| Formula | Space group | System | Functional | Remark | γ_surf [J m-2] |
|---|---|---|---|---|---|
| SrZn2Sn2 intermetallic | No. 11 | (100) surface plane, 14.0-Å-thick slab | HSEsol | doubtful: it includes the strain energy of another functional's geometry | 0.7 |
| SrPt2In2 | C2/m | (010) surface, 8.8 Å film | BEEF-vdW | doubtful: it includes the strain energy of another functional's geometry | 0.8 |
| Y4ScS4 | I4/m | (110) surface, 11.9 Å film | HISS | doubtful: it includes the strain energy of another functional's geometry | 1.1 |
| cesium zinc arsenide CsZnAs | No. 187 | (11-20) surface plane, 4.2-Å-thick slab | r²SCAN+SOC | - | 0.3 |
| NbPt3Al2 intermetallic | No. 123 | (101) surface plane, 8.2-Å-thick slab | r2SCAN meta-GGA | - | 1.9 |
| Cr2AlC (chromium aluminum carbide) | No. 166 | (11-20) surface plane, 5.6-Å-thick slab | DFT-LDA | doubtful: it includes the strain energy of another functional's geometry | 3.3 |
| Cs3F2Cl | P-3m1 | (10-10) surface, 3.8 Å film | r2SCAN meta-GGA | - | 0.2 |
| lanthanum copper fluoride LaCu2F6 | No. 12 | (110) surface plane, 7.4-Å-thick slab | HSE06 hybrid DFT | doubtful: it includes the strain energy of another functional's geometry | 0.2 |
| Ce2Ru2Al intermetallic | No. 64 | (110) surface plane, 10.1-Å-thick slab | r²SCAN+SOC | doubtful: it includes the strain energy of another functional's geometry | 1.2 |
| HfZrBi intermetallic | No. 107 | (110) surface plane, 7.9-Å-thick slab | HISS | doubtful: it includes the strain energy of another functional's geometry | 1.4 |
| BaRh2Zn intermetallic | No. 166 | (11-20) surface plane, 4.4-Å-thick slab | HSEsol | doubtful: it includes the strain energy of another functional's geometry | 1.2 |
| BaPtZn3 | I4mm | (100) surface, 4.4 Å film | DFT (PBEsol) | doubtful: the cells may differ in a second way, such as a distortion that only some of them made, so their differences needn't come from the stated change | 0.8 |
| KAgF6 | R-3m | (11-20) surface, 3.8 Å film | r2SCAN meta-GGA | - | 0.1 |
| magnesium manganese oxide Mg3MnO4 | No. 139 | (100) surface plane, 8.5-Å-thick slab | HSE06 hybrid DFT | not the ground state | 0.8 |
| 1T-palladium diselenide(11-20) slab | - | 7.5-Å-thick slab | DFT (PBEsol) | - | 0.9 |
| lead telluride PbTe2 | No. 58 | (001) surface plane, 9.5-Å-thick slab | PET-OMat-S (machine-learned potential) | - | 0.2 |
| Heusler Ni2MnSn(110) slab | No. 225 | 4.2-Å-thick slab | DFT (PBEsol) | - | 1.5 |
| Cu2GeS2Te(100) slab | No. 44 | 3.9-Å-thick slab | DFT (PBEsol) | - | 0.4 |
| ZnCN2 (zinc cyanamide) | No. 122 | (110) surface plane, 12.4-Å-thick slab | r²SCAN+D3(BJ) | - | 0.5 |
| Ti2Se3 | P21/m | (010) surface, 3.5 Å film | r²SCAN+D3(BJ) | - | 0.7 |
| SrLa2S2F4 | I4/mmm | (100) surface, 4.0 Å film | r2SCAN meta-GGA | - | 0.6 |
| Sn2Si3C2Ge3(100) slab | No. 119 | 7.5-Å-thick slab | DFT (PBEsol) | doubtful: the cells may differ in a second way, such as a distortion that only some of them made, so their differences needn't come from the stated change | 1.0 |
| Mn6CN2(11-20) slab | No. 162 | 9.4-Å-thick slab | MACE-MPA-0 (machine-learned potential) | - | 1.7 |
| Cd4S3Se(010) slab | No. 12 | 3.9-Å-thick slab | r2SCAN meta-GGA | - | 0.5 |
| magnesium cadmium oxide MgCd4O5 | No. 82 | (100) surface plane, 3.9-Å-thick slab | SevenNet-l3i5 (machine-learned potential) | - | 1.1 |
| barium platinum germanide BaPtGe3 | No. 107 | (100) surface plane, 4.6-Å-thick slab | PET-OMAD-S (machine-learned potential) | - | 0.7 |
| In2CoNiSb2 | R3m | (11-20) surface, 4.3 Å film | vdW-DF-C09 | doubtful: it includes the strain energy of another functional's geometry | 1.1 |
| calcium copper silicide CaCu2Si | No. 194 | (10-10) surface plane, 7.0-Å-thick slab | r²SCAN+rVV10 | - | 1.6 |
| Pb4SSeTe2(010) slab | No. 8 | 4.4-Å-thick slab | PET-OMAD-S (machine-learned potential) | - | 0.2 |
| Sc5AsSe4(100) slab | No. 71 | 3.8-Å-thick slab | HSE06 hybrid DFT | doubtful: it includes the strain energy of another functional's geometry | 0.9 |
| PtIn5 intermetallic | No. 140 | (100) surface plane, 7.0-Å-thick slab | HISS | doubtful: it includes the strain energy of another functional's geometry | 0.6 |
| MoCoP | Pnma | (100) surface, 5.7 Å film | DFT-LDA | doubtful: it includes the strain energy of another functional's geometry | 3.4 |